Q: What does LAK on r2SCAN geometries give for 3.0×10²¹ cm⁻³ Sn-doped SiC (polytype 4H, P63mc, C-site dopant fraction 6.25%) (charge-neutral periodic doping, hexagonal site bonded to 4 silicon atoms, cell fixed to the undoped r2SCAN lattice, dopant site symmetry 3m, no spin-orbit interaction) (remark: not checked against measurements; another form is close in energy, and other methods may prefer it; the doped cell is a semimetal)?
A: The calculated mean energy of the fourth-lowest impurity band in the gap (above the valence band edge) is 2.67 eV, the calculated bottom of the fourth-lowest impurity band in the gap (above the valence band edge) is 2.49 eV, the calculated top of the fourth-lowest impurity band in the gap (above the valence band edge) is 3.20 eV, the filling of the fourth-lowest impurity band in the gap is 18 %, the share on Sn of the fourth-lowest impurity band in the gap is 35 % and the share on Sn's neighbors of the fourth-lowest impurity band in the gap is 24 %.